Task: estimate the PET-OMAD-S (machine-learned potential) result for Hg2Mg2TeSe3 in Pm, no. 6.
Answer: isotropic shear modulus μ (Hill approximation) 12.76 GPa, modulus of elasticity (Hill average) 34.93 GPa, highest zone-center phonon frequency of the computed cell 282.2 cm^-1, energy relative to the composition-weighted average of MgHgTe2 and MgHgSe2 in their Pmn21 forms 24.75 meV/atom, Poisson's ratio (Voigt–Reuss–Hill average) 0.368 and speed of sound (longitudinal, polycrystalline) 3.241 km/s

Q: What does PET-OMat-S (machine-learned potential) give for Al2Ga3N3As2 in R3m, no. 160?
A: The isotropic shear modulus μ (Hill approximation) is 50.01 GPa, the modulus of elasticity (Hill average) is 128.3 GPa, the stiffness matrix element C11 is 154.3 GPa, the stiffness matrix element C12 is 61.67 GPa, the stiffness matrix element C13 is 59.32 GPa and the stiffness matrix element C33 is 226.8 GPa.

Q: What does MACE-MPA-0 (machine-learned potential) give for Al4Ni2IrRu in R-3m, no. 166?
A: The isotropic shear modulus μ (Hill approximation) is 72.31 GPa, the modulus of elasticity (Hill average) is 193.4 GPa, the stiffness matrix element C11 is 325.3 GPa, the stiffness matrix element C12 is 148.2 GPa, the stiffness matrix element C13 is 121.4 GPa and the stiffness matrix element C33 is 349.8 GPa.

Q: What does GGA-PBEsol give for Zr4MoHfN6 in Pm, no. 6?
A: The isotropic shear modulus μ (Hill approximation) is 155.0 GPa, the modulus of elasticity (Hill average) is 392.6 GPa, the highest zone-center phonon frequency of the computed cell is 558.8 cm^-1, the Poisson's ratio (Voigt–Reuss–Hill average) is 0.267, the speed of sound (longitudinal, polycrystalline) is 7.444 km/s and the transverse acoustic velocity vT in polycrystalline form is 4.199 km/s.